First-principles data

HfH2Se2 in C2/m
functional: r2SCAN
hole effective mass (harmonic mean over directions): 0.298 m0

K2HgGeSe4 in I-42m
functional: HSE06
remark: doubtful
hole effective mass (harmonic mean over directions): 1.098 m0